Simulation summary

Q: What does HSE06 ΔSCF on r2SCAN geometries give for hydrogen at an interstitial site paired with aluminum on the hafnium site (H_i–Al_Hf) in monoclinic HfO2 (charge 0, atom: O with 1 H at 0.98 Å, 1 Al at 2.18 Å and 2 Hf at 2.26 to 2.28 Å, 1.0 Å from the defect) (remark: such values missed their lab check)?
A: The core-level O 1s binding-energy shift (relative to the same site in the perfect crystal) is 1.93 eV and the core-level O 1s binding-energy shift (relative to the mean over O's sites in the perfect crystal) is 1.67 eV.

Q: What does PBE0-D3(BJ)//ωB97X-D3(BJ) give for gaseous FeF (name: iron monofluoride) (remark: not checked against measurements; a ground state's spin is unsure)?
A: The vertical ionization energy is 8.37 eV, the adiabatic ionization energy is 8.26 eV, the vertical electron affinity is 1.28 eV and the adiabatic electron affinity is 1.30 eV.

Q: What does transition-state theory on r2SCAN+rVV10 give for a single Ru adatom on Ru(0001) with a quarter monolayer of N (remark: not checked against measurements; functionals disagree on its spin; the slab's magnetism may be an artefact; the added element's arrangement is assumed; the prefactor is assumed, and may be tenfold off)?
A: The rate per path of hopping in the easiest direction (25 °C) is 2.9e+08 s⁻¹, the rate per path of hopping in the easiest direction (100 °C) is 2.7e+09 s⁻¹, the rate per path of hopping in the easiest direction (250 °C) is 3.7e+10 s⁻¹ and the rate per path of hopping in the easiest direction (400 °C) is 1.7e+11 s⁻¹.

Task: estimate the r2SCAN+rVV10 result for a freestanding (110)-oriented tetragonal Hf0.5Zr0.5O2 (P42/nmc) thin film with a thickness of 6 cation layers (indexed on a 3.6 × 3.6 × 5.2 Å cell, Hf and Zr in alternate planes, 2×1 cell, bare, held to its symmetry) (remark: this method missed its lab check; keeps its phase only while its symmetry is held).
Answer: change from the bulk in the spacing between cation layers 1 and 2 (counted from the surface, mean of both faces) 2.4 %, change from the bulk in the spacing between cation layers 2 and 3 (counted from the surface, mean of both faces) 1.1 % and change from the bulk in the spacing between cation layers 3 and 4 (counted from the surface, mean of both faces) 0.7 %

Task: estimate the r2SCAN+rVV10 result for wurtzite Al0.75Sc0.25N with Ga on 16.7% of the cation sites ((0001) film at 0% biaxial strain, one quasi-random Al28Sc12Ga8N48 cell) (remark: not checked against measurements).
Answer: lattice constant a 3.228 Å and lattice constant c 5.052 Å

Task: estimate the scalar-relativistic PBE0 result for an isolated neutral Sc–Ga atom pair (zero of energy at infinitely separated atoms, lowest electronic state obtained) (remark: not checked against measurements).
Answer: interaction energy (1.1 Å apart) 63.59 eV, interaction energy (1.2 Å apart) 41.51 eV, interaction energy (1.3 Å apart) 27.30 eV, interaction energy (1.4 Å apart) 18.13 eV, interaction energy (1.5 Å apart) 12.13 eV and interaction energy (1.6 Å apart) 8.154 eV

Q: What does r2SCAN give for an extra Hf atom in amorphous WN (relaxed from the largest voids, mean over sites) (remark: not checked against measurements; a learned potential made the glass; the glass settled further at some sites)?
A: The solution energy (against bulk Hf) is -2.19 eV.

Task: estimate the HSE06 ΔSCF on r2SCAN+rVV10 geometries result for a C atom (in C3H9Si; bonded to 3 H and Si; one of 3 alike) of the adsorbed product of the step O-H* + SiMe3(NMe2) → O-SiMe3* + HNMe2 on hydroxylated β-Ga2O3(010) surface with 5.8 terminal and 5.8 bridging OH groups per nm² (θ = 0.73 nm⁻²) (remark: not checked against measurements; the product may have lower forms).
Answer: core-level C 1s binding-energy shift (relative to C bonded to 3 H and Si in gaseous SiMe3(NMe2)) -0.82 eV

Task: estimate the r2SCAN+SOC result for α-Tl (geometry optimized at the r²SCAN level).
Answer: mean Fermi velocity 12.7 ×10⁵ m/s

Task: estimate the RPBE//rev-vdW-DF2 result for Ti(HN(CH3)2)(N(CH3)2)2CpN adsorbed on N/Ti-terminated TiN(100) (remark: the same calculation in rev-vdW-DF2 missed its lab check).
Answer: formation energy (against Ti(s), CH4(g), NH3(g) and H2(g)) 12.96 eV

Task: estimate the r2SCAN+rVV10 result for the reaction SiHCl(g) → SiHCl* (addition to dangling bonds; the Si atom bridges the two sites) at the two atoms of one dimer (bare Si and bare Si) on otherwise Cl-covered Si(001)-2×1 (2.36 nm² cell).
Answer: zero-point correction to the reaction energy (from the separated reactants to the product) 0.11 eV

Q: What does r2SCAN+rVV10 give for Y/Nb co-doped tetragonal ZrO2 (P42/nmc) with 3.12% Y and 3.12% Nb on the cation sites (fully relaxed, single Zr30YNbO64 SQS)?
A: The volume per cation site is 33.68 Å³.

Q: What does transition-state theory on r2SCAN+rVV10 give for dicarbonyl(cyclopentadienyl)cobalt adsorbed on bare W(110) (1.13 nm² cell, gas at 10 Pa) (remark: the adsorbed molecule has a nearly broken bond)?
A: The log10 of the equilibrium fractional coverage by the intact molecule, ignoring reactions (250 °C) is 0.0.

Task: estimate the LAK on r2SCAN geometries result for an O atom (neighbours Ga at 1.86 Å (which has 4 O), Zn at 1.94 Å (4 O), Zn at 2.06 Å (4 O), Zn at 2.09 Å (5 O); 2.32 Å from the defect) at an O vacancy (charge +2; the missing O was bonded to 1 In and 3 Zn; nearest metals Zn at 2.1 Å, In at 2.2 Å, Zn at 2.7 Å, Zn at 2.8 Å and Ga at 3.3 Å) in low-density a-InGaZnO4 model with ρ = 5.53 g·cm⁻³ (remark: such values missed their lab check; a learned potential made the glass).
Answer: quadrupole coupling C_Q of ¹⁷O -2.83 MHz and field-gradient asymmetry η 0.72

Q: What does optB88-vdW//rev-vdW-DF2 give for the dissociation of Al(CH3CH(CH2)CH3)3Cl* into Al(CH3CH(CH2)CH3)3* and Cl* on Al/Rh-terminated RhAl(110) (remark: the same calculation in rev-vdW-DF2 missed its lab check; the barrier may be too low, as DFT didn't follow the whole path)?
A: The activation barrier from the adsorbed reactant is 0.39 eV.

Q: What does ωB97M-V//ωB97X-D3(BJ) give for the gas-phase dissociative electron attachment e⁻ + InCl2(StBu) → InCl2⁻ + StBu (remark: not checked against measurements)?
A: The thermochemical threshold energy at 0 K is -0.37 eV.